Task: estimate the DFT (r2SCAN) result for Mg3Pt12Al (space group P4/mmm).
Answer: reflectivity at 450 nm 66 %, reflectivity at 550 nm 67 %, reflectivity at 633 nm 60 % and reflectivity at 650 nm 59 %

Q: What does DFT (r2SCAN) give for Ti3Ir4In (space group P4/mmm)?
A: The reflectivity at 450 nm is 58 %, the reflectivity at 550 nm is 56 %, the reflectivity at 633 nm is 50 % and the reflectivity at 650 nm is 50 %.

Q: What does DFT (r2SCAN) give for Co2Ni4Cu (space group R-3m)?
A: The reflectivity at 450 nm is 63 %, the reflectivity at 550 nm is 64 %, the reflectivity at 633 nm is 68 % and the reflectivity at 650 nm is 69 %.

Q: What does DFT (r2SCAN) give for BaMg3Ga (space group P2_1/m)?
A: The reflectivity at 450 nm is 67 %, the reflectivity at 550 nm is 63 %, the reflectivity at 633 nm is 62 % and the reflectivity at 650 nm is 61 %.

Q: What does r²SCAN+rVV10 give for ordered Ta5Se0.5S1.5 (space group P4mm)?
A: The reflectivity at 450 nm is 44 %, the reflectivity at 550 nm is 52 %, the reflectivity at 633 nm is 55 % and the reflectivity at 650 nm is 55 %.

Task: estimate the DFT (r2SCAN) result for LaSc4Au5 (space group P4/mmm).
Answer: reflectivity at 450 nm 35 %, reflectivity at 550 nm 44 %, reflectivity at 633 nm 50 % and reflectivity at 650 nm 51 %

Q: What does DFT (r2SCAN) give for SrMgCu (space group Immm)?
A: The reflectivity at 450 nm is 62 %, the reflectivity at 550 nm is 67 %, the reflectivity at 633 nm is 69 % and the reflectivity at 650 nm is 70 %.

Task: estimate the r²SCAN+rVV10 result for Sr2CaAg3Bi4 (space group P-4m2).
Answer: reflectivity at 450 nm 46 %, reflectivity at 550 nm 45 %, reflectivity at 633 nm 40 % and reflectivity at 650 nm 39 %

Q: What does DFT (r2SCAN) give for VNiZn2 (space group P4/mmm)?
A: The reflectivity at 450 nm is 57 %, the reflectivity at 550 nm is 55 %, the reflectivity at 633 nm is 55 % and the reflectivity at 650 nm is 55 %.

Q: What does DFT (r2SCAN) give for CrCoNiRh (space group Pmmm)?
A: The reflectivity at 450 nm is 71 %, the reflectivity at 550 nm is 69 %, the reflectivity at 633 nm is 68 % and the reflectivity at 650 nm is 68 %.

Task: estimate the DFT (r2SCAN) result for Mg5AgIn2 (space group Imm2).
Answer: reflectivity at 450 nm 83 %, reflectivity at 550 nm 83 %, reflectivity at 633 nm 84 % and reflectivity at 650 nm 84 %

Q: What does DFT (r2SCAN) give for ordered YCuGe0.5Si0.5 (space group P-6m2)?
A: The reflectivity at 450 nm is 34 %, the reflectivity at 550 nm is 47 %, the reflectivity at 633 nm is 61 % and the reflectivity at 650 nm is 62 %.

Q: What does DFT (r2SCAN) give for Cu2Au4Zn5 (space group P2/m)?
A: The reflectivity at 450 nm is 64 %, the reflectivity at 550 nm is 68 %, the reflectivity at 633 nm is 66 % and the reflectivity at 650 nm is 66 %.

Q: What does DFT (r2SCAN) give for BaPdTlPb (space group Cmc2_1)?
A: The reflectivity at 450 nm is 51 %, the reflectivity at 550 nm is 50 %, the reflectivity at 633 nm is 49 % and the reflectivity at 650 nm is 49 %.

Q: What does DFT (r2SCAN) give for SrRh12Si6 (space group R-3m)?
A: The reflectivity at 450 nm is 48 %, the reflectivity at 550 nm is 51 %, the reflectivity at 633 nm is 50 % and the reflectivity at 650 nm is 50 %.

Q: What does DFT (r2SCAN) give for NbCo4Ag (space group F-43m)?
A: The reflectivity at 450 nm is 59 %, the reflectivity at 550 nm is 57 %, the reflectivity at 633 nm is 60 % and the reflectivity at 650 nm is 61 %.

Task: estimate the DFT (r2SCAN) result for ZrNb4Mo5 (space group P4/mmm).
Answer: reflectivity at 450 nm 55 %, reflectivity at 550 nm 55 %, reflectivity at 633 nm 58 % and reflectivity at 650 nm 59 %

Task: estimate the DFT (r2SCAN) result for La2RhAl (space group Amm2).
Answer: reflectivity at 450 nm 53 %, reflectivity at 550 nm 62 %, reflectivity at 633 nm 63 % and reflectivity at 650 nm 63 %

Q: What does DFT (r2SCAN) give for Sc2ON (space group C2/c)?
A: The reflectivity at 450 nm is 4 %, the reflectivity at 550 nm is 70 %, the reflectivity at 633 nm is 83 % and the reflectivity at 650 nm is 85 %.

Task: estimate the DFT (r2SCAN) result for Ba2YReO6 (space group Fm-3m).
Answer: reflectivity at 450 nm 15 %, reflectivity at 550 nm 13 %, reflectivity at 633 nm 12 % and reflectivity at 650 nm 11 %

Q: What does DFT (r2SCAN) give for CoPd6Cu (space group P4/mmm)?
A: The reflectivity at 450 nm is 64 %, the reflectivity at 550 nm is 69 %, the reflectivity at 633 nm is 71 % and the reflectivity at 650 nm is 71 %.

Task: estimate the DFT (r2SCAN) result for LaNi2Ga3 (space group P6/mmm).
Answer: reflectivity at 450 nm 44 %, reflectivity at 550 nm 47 %, reflectivity at 633 nm 53 % and reflectivity at 650 nm 55 %

Q: What does DFT (r2SCAN) give for RuRh2Pt (space group R-3m)?
A: The reflectivity at 450 nm is 75 %, the reflectivity at 550 nm is 79 %, the reflectivity at 633 nm is 81 % and the reflectivity at 650 nm is 81 %.

Task: estimate the DFT (r2SCAN) result for V6CrFe2 (space group P-3m1).
Answer: reflectivity at 450 nm 57 %, reflectivity at 550 nm 57 %, reflectivity at 633 nm 60 % and reflectivity at 650 nm 60 %

Q: What does DFT (r2SCAN) give for YRh4B4 (space group P42/n)?
A: The reflectivity at 450 nm is 46 %, the reflectivity at 550 nm is 49 %, the reflectivity at 633 nm is 51 % and the reflectivity at 650 nm is 50 %.

Task: estimate the DFT (r2SCAN) result for MgZr3Tc2 (space group P4/mmm).
Answer: reflectivity at 450 nm 54 %, reflectivity at 550 nm 51 %, reflectivity at 633 nm 54 % and reflectivity at 650 nm 53 %

Task: estimate the DFT (r2SCAN) result for Cu2Al (space group Cmcm).
Answer: reflectivity at 450 nm 50 %, reflectivity at 550 nm 44 %, reflectivity at 633 nm 67 % and reflectivity at 650 nm 70 %

Task: estimate the r²SCAN+rVV10 result for ScHf2Te4 (space group C2/m).
Answer: reflectivity at 450 nm 33 %, reflectivity at 550 nm 32 %, reflectivity at 633 nm 28 % and reflectivity at 650 nm 28 %

Task: estimate the DFT (r2SCAN) result for SrMg2Au (space group Cmcm).
Answer: reflectivity at 450 nm 68 %, reflectivity at 550 nm 55 %, reflectivity at 633 nm 58 % and reflectivity at 650 nm 59 %

Task: estimate the DFT (r2SCAN) result for Mg3Pt2Cu (space group Cmmm).
Answer: reflectivity at 450 nm 64 %, reflectivity at 550 nm 70 %, reflectivity at 633 nm 73 % and reflectivity at 650 nm 74 %

Task: estimate the DFT (r2SCAN) result for Y3Zr3IrTe2 (space group P-62m).
Answer: reflectivity at 450 nm 38 %, reflectivity at 550 nm 46 %, reflectivity at 633 nm 54 % and reflectivity at 650 nm 55 %

Task: estimate the DFT (r2SCAN) result for In15Sn4Bi (space group P4/mmm).
Answer: reflectivity at 450 nm 87 %, reflectivity at 550 nm 86 %, reflectivity at 633 nm 85 % and reflectivity at 650 nm 85 %